## Re2 Se1 Te3 (P-1, triclinic), neutral Se self-interstitial, pure-element reservoirs, 36-atom supercell
SevenNet-l3i5 (machine-learned potential) results
remark: doubtful: it includes the strain energy of another functional's geometry
E_f: 1.42 eV

## Rb2 S4 Sr1 Zn2 (C2/m, monoclinic)
HLE16 results
remark: doubtful
harmonic average of the effective mass of holes over crystal directions: 1.477 m_e

## Ga2 Ir1 La5 (Pbam, orthorhombic), (010) surface, thickness t = 12.1 Å
HSE06 results
remark: doubtful: it includes the strain energy of another functional's geometry
γ_surf: 0.81 J m-2

## Mo2 S5 Se3 Sn2 (Cm, monoclinic), sheet, 2-layer slab
r2SCAN+D3(BJ)-ATM results
remark: doubtful
conduction band minimum below the vacuum level: 5.13 eV

## In1 Ir2 Mg1 (P4/mmm, tetragonal), neutral antisite Ir on the In sublattice, cell size N_atoms = 32
r2SCAN results
mean density of states in a window of roughly ±0.4 eV centred on EF: 0.418 states/eV per atom

## Cd2 S1 Se1 (Pmmn, orthorhombic)
PBEsol results
formation energy: -0.51 eV atom⁻¹

## Al1 Pd6 Ta1 (P4/mmm, tetragonal), In substituting for Pd (next to 4 Al and 8 Pd), 1 in every 24 substituted
r2SCAN+SOC results
mean density of states in a window of roughly ±0.4 eV centred on EF: 0.435 states/eV per atom

## Fe4 Sc1 Si2 (P42/mnm, tetragonal), (001) surface, thickness t = 9.3 Å
LDA results
magnetic moment per atom: 0.71 μ_B/atom